DFT results

(0001) facet of LaF₃, ligand transfer F* + SiBr4 → Br* + SiFBr3, which hands Br to a top La atom (originally bonded to 9 F), periodic surface cell, 1.33 nm² in area by r²SCAN+rVV10 → d(Br–La) of the new bond in the product 3.07 Å